Computed values

Q: What does DFT (PBEsol) give for Ge₂SbGaTe₅ in P3m1 (remark: doubtful: it includes the strain energy of another functional's geometry)?
A: The formation energy is -0.14 eV per atom.

Task: estimate the DFT (LDA) result for Cd₄HgS₅ in P3m1 (remark: doubtful: it includes the strain energy of another functional's geometry).
Answer: formation energy -0.60 eV per atom